Computed values

[LC-ωPBE-D3(BJ)/SMD//B3LYP-D4] H2F3⁻-mediated Si–N bond breaking in the Si(OH)3-NHSiH3 cluster model of silicon nitride in water, 1 M etchant, 3 more waters treated explicitly, associative channel (remark: this method missed its lab check): free energy of the pre-reaction complex with respect to the isolated reactants at 25 °C = 11.5 kJ/mol, Gibbs energy of activation Δ‡G for TS1 measured from the isolated reactants (formation of the Si-F bond, 25 °C) = 58.0 kJ/mol, ΔG(INT) vs. separated reactants (adduct, 25 °C) = -3.4 kJ/mol, Gibbs energy of the Si–N cleavage transition state (TS2) at 25 °C measured from the reactants at infinite separation = 6.6 kJ/mol, Gibbs free energy of the product complex relative to the separated reactants at 25 °C = -38.4 kJ/mol
[ωB97M-V/C-PCM//B3LYP-D4] Si–N bond cleavage in Si(NHSiH3)2(NH2)-NHSiH3 (silicon nitride cluster model) via acid hydrolysis with aqueous H3O⁺, 1 M etchant, 3 more waters treated explicitly, associative channel (remark: this method missed its lab check): free energy of the pre-reaction complex with respect to the isolated reactants at 25 °C = -21.8 kJ/mol, Gibbs free energy of the first intermediate (adduct) relative to the separated reactants at 25 °C = 1.7 kJ/mol, Gibbs free energy of the second intermediate (adduct) relative to the separated reactants at 25 °C = 23.7 kJ/mol, ΔG‡ for H transfer via TS3 measured from the separated reactants at 25 °C = 21.6 kJ/mol, ΔG(separated reactants → adduct IM3) at 25 °C = -27.2 kJ/mol, Gibbs free energy of the fourth transition state (Si-N bond cleavage) relative to the separated reactants at 25 °C = -22.5 kJ/mol
[LC-ωPBE-D3(BJ)/SMD//B3LYP-D4] aqueous-phase Si–N bond breaking by HF in silicon nitride modeled by the Si(NH2)2(OH)-N(SiH3)2 cluster, 1 M etchant, 3 more waters treated explicitly, associative channel (remark: this method missed its lab check): free energy of the pre-reaction complex with respect to the isolated reactants at 25 °C = -7.0 kJ/mol, Gibbs energy of activation Δ‡G for TS1 measured from the isolated reactants (formation of the Si-F bond, 25 °C) = 11.9 kJ/mol, Gibbs free energy of the first intermediate (adduct) relative to the separated reactants at 25 °C = -30.9 kJ/mol, Gibbs free energy of the second transition state (H transfer) relative to the separated reactants at 25 °C = 4.4 kJ/mol, Gibbs free energy of the second intermediate (adduct) relative to the separated reactants at 25 °C = 3.3 kJ/mol, ΔG(25 °C) for separated reactants → TS3 (H transfer accompanying Si–O formation) = 18.2 kJ/mol
[LC-ωPBE-D3(BJ)/SMD//B3LYP-D4] aqueous oxidation of the Si-H bond of Si-H on the dimer of a nine-atom cage cut from Si(100) and capped with H (a cluster model of silicon) by peracetic acid, one-step oxidation pathway at c_etchant = 1 M, model with 3 additional explicit H₂O (remark: this method missed its lab check): free energy of the pre-reaction complex with respect to the isolated reactants at 25 °C = 20.9 kJ/mol, activation free energy ΔG‡ with respect to the isolated reactants for Si–H/O–O cleavage and Si–O/H–O formation with 2 H transferred at 25 °C = 159.6 kJ/mol, Gibbs free energy of the product complex relative to the separated reactants at 25 °C = -393.8 kJ/mol
[LC-ωPBE-D3(BJ)/SMD//B3LYP-D4] Si-N cleavage in SiH3-NHSiH3 (cluster model of H-rich nitride or polysilazane, etchant: OH⁻, solvent: water), 1 M etchant, 3 more waters treated explicitly, associative channel (remark: this method missed its lab check): free energy of the pre-reaction complex with respect to the isolated reactants at 25 °C = 34.9 kJ/mol, Gibbs energy of activation Δ‡G for TS1 measured from the isolated reactants (formation of the Si-O bond, 25 °C) = 48.3 kJ/mol, ΔG(INT) vs. separated reactants (adduct, 25 °C) = 23.2 kJ/mol, ΔG(TS2, Si–N cleavage + H transfer) vs. separated reactants at 25 °C = 41.8 kJ/mol, Gibbs free energy of the product complex relative to the separated reactants at 25 °C = -24.3 kJ/mol
[ωB97M-V/SMD//B3LYP-D4] aqueous HF + H3PO4 etch step that breaks the Si-O bond of the SiO2 model cluster Si(OH)2F-OSiH3, 3 additional explicit water molecules, 1 M preassociated etchant, associative pathway (remark: this method missed its lab check): free energy of the pre-reaction complex with respect to the isolated reactants at 25 °C = 23.4 kJ/mol, Gibbs energy of activation Δ‡G for TS1 measured from the isolated reactants (formation of the Si-F bond, 25 °C) = 45.8 kJ/mol, Gibbs free energy of the first intermediate (adduct) relative to the separated reactants at 25 °C = 24.3 kJ/mol, Gibbs free energy of the second transition state (H transfer) relative to the separated reactants at 25 °C = 40.4 kJ/mol, Gibbs free energy of the second intermediate (adduct) relative to the separated reactants at 25 °C = 28.2 kJ/mol, Gibbs free energy of the product complex relative to the separated reactants at 25 °C = 30.2 kJ/mol
[PBE0-D3(BJ)/SMD//B3LYP-D4] aqueous oxidation of the Si-B bond of SiH2(OH)-BH3⁻ (a cluster model of boron-doped silicon) by peracetic acid, one-step oxidation pathway at c_etchant = 1 M, model with 3 additional explicit H₂O (remark: this method missed its lab check): free energy of the pre-reaction complex with respect to the isolated reactants at 25 °C = 15.9 kJ/mol, ΔG‡ relative to separated reactants (Si-O and B-O forming, Si-B and O-O breaking, 25 °C) = 88.9 kJ/mol, Gibbs free energy of the product complex relative to the separated reactants at 25 °C = -463.6 kJ/mol
[PBE0-D3(BJ)/SMD//B3LYP-D4] ethylenediamine-assisted Si–O hydrolysis step in the aqueous etching of SiO2 (modeled by the Si(OH)2F-OSiH3 cluster), 1 M etchant, 3 more waters treated explicitly, associative channel (remark: this method missed its lab check): free energy of the pre-reaction complex with respect to the isolated reactants at 25 °C = -15.9 kJ/mol, ΔG‡(TS1) relative to separated reactants (Si–O formation + 2 H transfers, 25 °C) = 32.5 kJ/mol, ΔG(INT) vs. separated reactants (adduct, 25 °C) = 0.4 kJ/mol, Gibbs energy of the Si–O cleavage transition state (TS2) at 25 °C measured from the reactants at infinite separation = 28.4 kJ/mol, Gibbs free energy of the product complex relative to the separated reactants at 25 °C = -13.7 kJ/mol
[ωB97M-V/SMD//B3LYP-D4] aqueous cleavage of the Si-O bond of Si(CH=CH2)(OH)2-OSiH3 (a cluster model of a low-k film or a silane's monolayer) by F⁻, 1 M etchant, 3 more waters treated explicitly, associative channel (remark: this method missed its lab check): free energy of the pre-reaction complex with respect to the isolated reactants at 25 °C = 16.1 kJ/mol, Gibbs energy of activation Δ‡G for TS1 measured from the isolated reactants (formation of the Si-F bond, 25 °C) = 38.7 kJ/mol, ΔG(INT) vs. separated reactants (adduct, 25 °C) = 33.7 kJ/mol, Gibbs energy of the Si–O cleavage transition state (TS2) at 25 °C measured from the reactants at infinite separation = 59.9 kJ/mol, Gibbs free energy of the product complex relative to the separated reactants at 25 °C = 31.9 kJ/mol
[PBE0-D3(BJ)/SMD//B3LYP-D4] cleavage of the Ga–O bond by aqueous OH⁻ in the GaF2(H2O)-OGa(OH)2(H2O) cluster model of Ga2O3, 1 M etchant, +3 explicit H2O, hydrolytic cleavage (remark: this method missed its lab check; includes the metal's uptake of water; the metal may hold too few waters; forms with a further bridge, which can be much lower, were left out): free energy of the pre-reaction complex with respect to the isolated reactants at 25 °C = -65.9 kJ/mol, free energy change from the separate reactants to the Ga-O bond-breaking transition state at 25 °C = -40.2 kJ/mol, Gibbs free energy of the product complex relative to the separated reactants at 25 °C = -54.4 kJ/mol
[ωB97M-V/C-PCM//B3LYP-D4] cleavage of the Si–Si bond in the Si cluster model Si(SiH3)F2-SiH3 by NH3 in water, 1 M etchant, 3 more waters treated explicitly, associative channel (remark: this method missed its lab check): free energy of the pre-reaction complex with respect to the isolated reactants at 25 °C = 23.2 kJ/mol, Gibbs energy of the first transition state relative to the separated reactants (Si-N forms and Si-O forms, 25 °C) = 63.8 kJ/mol, Gibbs free energy of the first intermediate (adduct) relative to the separated reactants at 25 °C = 41.4 kJ/mol, Gibbs free energy ΔG at 25 °C of the second transition state, in which the Si–Si bond breaks, referenced to infinitely separated reactants = 97.1 kJ/mol, G(INT2) − G(separated reactants) at 25 °C (bond broken, new group on the center) = 88.6 kJ/mol, Gibbs free energy of the product complex relative to the separated reactants at 25 °C = -100.9 kJ/mol
[PBE0-D3(BJ)/SMD//B3LYP-D4] the aqueous cleavage of the Si-O bond of Si(OSi(OH)3)2(OH)-OSi(OH)3 (a cluster model of SiO2) by HF with H3O⁺, 3 further explicit waters, etchant at 1 mol/L, its parts already together, associative path (remark: this method missed its lab check): free energy of the pre-reaction complex with respect to the isolated reactants at 25 °C = 18.0 kJ/mol, first transition-state free energy with respect to infinitely separated reactants (silicon–fluorine bond formation and hydrogen transfer, 25 °C) = 66.5 kJ/mol, ΔG(INT) vs. separated reactants (adduct, 25 °C) = 54.2 kJ/mol, ΔG(TS2, Si–O cleavage + H transfer) vs. separated reactants at 25 °C = 60.3 kJ/mol, Gibbs free energy of the product complex relative to the separated reactants at 25 °C = 11.2 kJ/mol
[LC-ωPBE-D3(BJ)/SMD//B3LYP-D4] aqueous-phase Si–N bond cleavage by H2O, aided by H3PO4, in the SiO_xN_y model cluster Si(OSiH3)2(OH)-NHSiH3, 1 M etchant, 3 more waters treated explicitly, associative channel (remark: this method missed its lab check): free energy of the pre-reaction complex with respect to the isolated reactants at 25 °C = 35.7 kJ/mol, Gibbs energy of activation Δ‡G for TS1 measured from the isolated reactants (formation of the Si-O bond, 25 °C) = 56.4 kJ/mol, Gibbs free energy of the first intermediate (adduct) relative to the separated reactants at 25 °C = 32.9 kJ/mol, Gibbs free energy of the second intermediate (adduct) relative to the separated reactants at 25 °C = 31.6 kJ/mol, Gibbs free energy of the product complex relative to the separated reactants at 25 °C = -29.0 kJ/mol
[ωB97M-V/SMD//B3LYP-D4] cleavage of the Hf–O bond by aqueous OH⁻ in the Hf(OH)2F-OHf(OH)3 cluster model of HfO2, 1 M etchant, +3 explicit H2O, hydrolytic cleavage (remark: this method missed its lab check; includes the metal's uptake of water; the metal may hold too few waters; forms with a further bridge, which can be much lower, were left out): free energy of the pre-reaction complex with respect to the isolated reactants at 25 °C = -165.3 kJ/mol, free energy change from the separate reactants to the Hf-O bond-breaking transition state at 25 °C = -108.5 kJ/mol, Gibbs free energy of the product complex relative to the separated reactants at 25 °C = -113.1 kJ/mol
[PBE0-D3(BJ)/SMD//B3LYP-D4] the aqueous cleavage of the Si-O bond of Si(CH3)(OH)2-OSiH3 (a cluster model of a low-k organosilicate) by HCl, 3 further explicit waters, etchant at 1 mol/L, its parts already together, associative path (remark: this method missed its lab check): free energy of the pre-reaction complex with respect to the isolated reactants at 25 °C = 5.7 kJ/mol, ΔG‡(TS1) relative to separated reactants (Si–Cl formation + 2 H transfers, 25 °C) = 84.8 kJ/mol, ΔG(INT) vs. separated reactants (adduct, 25 °C) = 86.5 kJ/mol, Gibbs free energy of the product complex relative to the separated reactants at 25 °C = 49.2 kJ/mol
[LC-ωPBE-D3(BJ)/SMD//B3LYP-D4] the aqueous cleavage of the Si-Br bond of Si(SiH3)3-Br (a cluster model of silicon after a halogen's etch) by water, 3 further explicit waters, in pure water, associative path (remark: this method missed its lab check): free energy of the pre-reaction complex with respect to the isolated reactants at 25 °C = 20.8 kJ/mol, ΔG(INT) vs. separated reactants (adduct, 25 °C) = 13.0 kJ/mol, ΔG(TS2, Si–Br cleavage + H transfer) vs. separated reactants at 25 °C = 17.4 kJ/mol, Gibbs free energy of the product complex relative to the separated reactants at 25 °C = 3.5 kJ/mol
[ωB97M-V/C-PCM//B3LYP-D4] aluminum silicate model compound Si(OH)3-OAl(OH)2(H2O) undergoing Si–O rupture through acidic hydrolysis with H3O⁺ in aqueous medium, 1 M etchant, 3 more waters treated explicitly, associative channel (remark: this method missed its lab check; includes the metal's uptake of water; the metal may hold too few waters; forms with a further bridge, which can be much lower, were left out): free energy of the pre-reaction complex with respect to the isolated reactants at 25 °C = -17.2 kJ/mol, Gibbs free energy of the first intermediate (adduct) relative to the separated reactants at 25 °C = 47.7 kJ/mol, Gibbs free energy of the second transition state (H transfer) relative to the separated reactants at 25 °C = 61.7 kJ/mol, Gibbs free energy of the second intermediate (adduct) relative to the separated reactants at 25 °C = 51.1 kJ/mol, Gibbs free energy change from the isolated reactants to transition state 3 (silicon–oxygen bond scission) at 25 °C = 48.5 kJ/mol, Gibbs free energy of the product complex relative to the separated reactants at 25 °C = 6.3 kJ/mol
[r2SCAN-D4/SMD//B3LYP-D4] Si-Si bond cleavage by aqueous OH⁻ in the Si(OSiH3)2(SiH3)-SiH3 cluster model of silicon beneath its native oxide, 1 M etchant, 3 more waters treated explicitly, associative channel (remark: this method missed its lab check): free energy of the pre-reaction complex with respect to the isolated reactants at 25 °C = 34.0 kJ/mol, Gibbs free energy of the first intermediate (adduct) relative to the separated reactants at 25 °C = 2.8 kJ/mol, Gibbs free energy ΔG at 25 °C of the second transition state, in which the Si–Si bond breaks, referenced to infinitely separated reactants = 11.5 kJ/mol, G(INT2) − G(separated reactants) at 25 °C (bond broken, new group on the center) = -13.1 kJ/mol, ΔG‡ for H transfer via TS3 measured from the separated reactants at 25 °C = -20.0 kJ/mol, Gibbs free energy of the product complex relative to the separated reactants at 25 °C = -128.1 kJ/mol
[r2SCAN-D4/SMD//B3LYP-D4] the aqueous cleavage of the Si-Si bond of SiF2-Si on an edge of a ten-atom cage cut from silicon and capped with H, as on a (100) face (a cluster model of silicon) by HF2⁻, 3 further explicit waters, etchant at 1 mol/L, associative path (remark: this method missed its lab check): free energy of the pre-reaction complex with respect to the isolated reactants at 25 °C = 23.0 kJ/mol, Gibbs energy of activation Δ‡G for TS1 measured from the isolated reactants (formation of the Si-F bond, 25 °C) = 26.7 kJ/mol, Gibbs free energy of the first intermediate (adduct) relative to the separated reactants at 25 °C = 0.8 kJ/mol, G(INT2) − G(separated reactants) at 25 °C (bond broken, new group on the center) = 34.5 kJ/mol, ΔG‡ for H transfer via TS3 measured from the separated reactants at 25 °C = 29.0 kJ/mol, Gibbs free energy of the product complex relative to the separated reactants at 25 °C = -114.2 kJ/mol
[ωB97M-V/SMD//B3LYP-D4] aqueous Ge(GeH3)3–H + F⁻ reaction (Ge–H scission, cluster model of germanium), 3 extra explicit H2O, [etchant] = 1 M, direct route, no adduct (remark: this method missed its lab check): free energy of the pre-reaction complex with respect to the isolated reactants at 25 °C = 33.4 kJ/mol, ΔG(separated reactants → TS) at 25 °C for Ge–H rupture accompanied by Ge–F formation and H transfer = 178.2 kJ/mol, Gibbs free energy of the product complex relative to the separated reactants at 25 °C = 68.4 kJ/mol
[ωB97M-V/SMD//B3LYP-D4] breaking of the Ga-As bond in a cluster model of GaAs, Ga(OH)2(H2O)-AsH2, on reaction with HCl in the aqueous phase, reactants plus 3 explicit H2O, preformed etchant complex conc. 1 M, direct non-adduct route (remark: this method missed its lab check; includes the metal's uptake of water; the metal may hold too few waters): free energy of the pre-reaction complex with respect to the isolated reactants at 25 °C = -30.0 kJ/mol, Gibbs free energy change from the isolated reactants to the first transition state, which involves hydrogen transfer, at 25 °C = 36.3 kJ/mol, Gibbs energy of the reaction intermediate referenced to the infinitely separated reactants (bond still intact, nothing newly coordinated to the metal except water, 25 °C) = 5.1 kJ/mol, Gibbs energy of the second transition state relative to the separated reactants (Ga-Cl forms and Ga-As breaks, 25 °C) = 7.8 kJ/mol, Gibbs free energy of the product complex relative to the separated reactants at 25 °C = -38.3 kJ/mol
[ωB97M-V/SMD//B3LYP-D4] aqueous cleavage of the Si-O bond of Si(C2H5)(OH)2-OSiH3 (a cluster model of a low-k film or a silane's monolayer) by HF with H3O⁺, 3 additional explicit water molecules, 1 M preassociated etchant, associative pathway (remark: this method missed its lab check): free energy of the pre-reaction complex with respect to the isolated reactants at 25 °C = 16.2 kJ/mol, ΔG‡(TS1) relative to separated reactants (Si–F formation + 3 H transfers, 25 °C) = 63.4 kJ/mol, Gibbs free energy of the first intermediate (adduct) relative to the separated reactants at 25 °C = 25.8 kJ/mol, Gibbs free energy of the second transition state (H transfer) relative to the separated reactants at 25 °C = 52.3 kJ/mol, Gibbs free energy of the second intermediate (adduct) relative to the separated reactants at 25 °C = 41.5 kJ/mol, Gibbs free energy change from the isolated reactants to the third transition state (coupled Si-O cleavage and H transfer) at 25 °C = 45.7 kJ/mol
[LC-ωPBE-D3(BJ)/SMD//B3LYP-D4] cleavage of the Ge–Si bond by aqueous HF2⁻ in the Ge(GeH3)(SiH3)(OH)-SiH3 cluster model of SiGe, 3 extra explicit H2O, [etchant] = 1 M, direct route, no adduct (remark: this method missed its lab check): free energy of the pre-reaction complex with respect to the isolated reactants at 25 °C = 22.2 kJ/mol, intermediate free energy referenced to the free reactants (bond broken, entering group bonded to the centre, 25 °C) = 150.6 kJ/mol, G(TS2, 3 H transfers) − G(separated reactants) at 25 °C = 156.7 kJ/mol, Gibbs free energy of the product complex relative to the separated reactants at 25 °C = 2.9 kJ/mol
[r2SCAN-D4/SMD//B3LYP-D4] the aqueous cleavage of the Ge-O bond of Ge(OH)3-OSiH3 (a cluster model of SiGe's oxide) by water, 3 further explicit waters, in pure water, associative path (remark: this method missed its lab check): free energy of the pre-reaction complex with respect to the isolated reactants at 25 °C = 8.4 kJ/mol, Gibbs energy of activation Δ‡G for TS1 measured from the isolated reactants (formation of the Ge-O bond, 25 °C) = 24.4 kJ/mol, Gibbs free energy of the first intermediate (adduct) relative to the separated reactants at 25 °C = 18.6 kJ/mol, Gibbs free energy of the second intermediate (adduct) relative to the separated reactants at 25 °C = 34.0 kJ/mol, ΔG(separated reactants → adduct IM3) at 25 °C = 35.4 kJ/mol, Gibbs free energy of the product complex relative to the separated reactants at 25 °C = 15.0 kJ/mol